Computed values

CaCO [I4mm], (1 0 0) slab, 9.0 Å film
functional: PBE+D3
workfunction: 2.63 eV

W2Mo [P-3m1], (10-10) slab, 7.7 Å film
functional: DFT-LDA
workfunction: 4.19 eV